Calculated properties

Formula  Method  Interfacial energy [J/m^2]
ErBi on Si(110)  r²SCAN  0.88